First-principles data

Q: What does r²SCAN give for HfCoAl₂ (001) (space group Cmcm) (d_slab = 16.5 Å)?
A: The workfunction is 4.0 eV.

Q: What does PBEsol give for the (010) surface of NaCa3Bi2H (space group Immm) (9.4 Å film)?
A: The IP is 2.8 eV.

Q: What does MACE-MPA-0 (machine-learned potential) give for Cr12Ga2Sn (space group I4/m)?
A: The Hill-averaged shear modulus GH is 95.35 GPa, the Young's modulus (Voigt–Reuss–Hill average) is 239.9 GPa, the stiffness matrix element C11 is 276.2 GPa, the stiffness matrix element C12 is 100.5 GPa, the stiffness matrix element C13 is 109.9 GPa and the stiffness matrix element C33 is 296.4 GPa.

Q: What does HSE06 give for CuAl2-type AgIn₂?
A: The density of states within about 0.4 eV of the Fermi energy is 0.352 states/eV per atom.

Q: What does LDA give for the point defect Ge_N in calcium magnesium nitride (CaMg₂N₂) (space group P3̄m1) (site fraction 1/18)?
A: The total spin magnetic moment of the cell is 0.918 μ_B and the largest single-site spin moment (m_max) is 0.357 μ_B.

Q: What does HSE06 give for the point defect V_Al× in ordered In₀.₆Al₀.₄Sb (space group Cm) (supercell of 30 atoms)?
A: The computed largest energy gap near the Fermi level is 0.621 eV and the computed energy of the lowest unoccupied state relative to the highest occupied state is 0.000 eV.

Task: estimate the PBEsol result for BaAl4O7 (space group C2/c).
Answer: incompressibility 105 GPa

Task: estimate the LDA+U result for NiRhF6 (space group P312).
Answer: largest single-site spin moment (m_max) 1.753 μ_B

Q: What does r²SCAN give for the point defect Au_Zn (site 2 of 3) in La₂Zn₄Al₃Si (space group C222) (site fraction 1/12)?
A: The length of lattice vector a is 6.110 Å, the cell parameter along the b axis is 6.113 Å, the cell length c is 10.53 Å, the average nearest-neighbor distance at the 4-coordinate dopant site is 2.549 Å and the lattice volume change on a per-atom basis is 0.427 %.

Q: What does r²SCAN+rVV10 give for the (100) surface plane of silver zinc phosphate (AgZnPO₄) (space group I4̄) (d_slab = 12.8 Å)?
A: The surface energy γ is 0.8 J m⁻².

Task: estimate the HSE06 result for BeAg₂SnTe₄ (space group I4̄2m) (remark: doubtful: the average over energy may be far from the value at the Fermi level itself, and can even change the other way).
Answer: density of states within about 0.4 eV of the Fermi energy 0.066 states/eV per atom

Q: What does r²SCAN+SOC give for Cs₂NbCl₄I₂ (100) (space group I4/mmm) (d_slab = 3.9 Å)?
A: The density of states within about 0.2 eV of the Fermi energy is 1.282 states/eV per atom.